Simulation summary

formula  symmetry  case  method  result
La2Ni4InGa3  P-4m2  neutral nickel on the gallium site (4-fold site), 30-atom supercell  HSE06  electronic DOS in a window of about ±0.4 eV centered on the Fermi energy 0.567 states/eV per atom
Sr2Pd4ZnSi3  P-4m2  substitutional gallium impurity at the silicon site (5-fold site), dopant: Ga, 6.67%  HSE06  electronic DOS in a window of about ±0.4 eV centered on the Fermi energy 0.359 states/eV per atom
Ti2Ir13Rh  Amm2  large pair separation  HSE06  electronic DOS in a window of about ±0.4 eV centered on the Fermi energy 0.549 states/eV per atom
Li2ScMnS4  P2/m  neutral copper interstitial, 32-atom supercell  AM05  electronic DOS in a window of about ±0.4 eV centered on the Fermi energy 0.223 states/eV per atom; spin polarization ratio near the Fermi energy 83.68 %; total magnetic moment per cell 16.97 μB; maximum atom-resolved spin moment 3.916 μB